First-principles data

r²SCAN+rVV10 run on BaCuSe2 [P4/nmm, tetragonal] finished: elastic constant C11 = 78.8 GPa, elastic constant C12 = 57.2 GPa, elastic constant C13 = 28.4 GPa, elastic constant C33 = 91.9 GPa, elastic constant C44 = 17.7 GPa, elastic constant C66 = 31.6 GPa
r²SCAN+rVV10 run on SrIrGe [P4/nmm, tetragonal] finished: lightness (L*) = 71, a* value = -1, colour coordinate b* = 13, CIE 1976 a,b chroma = 13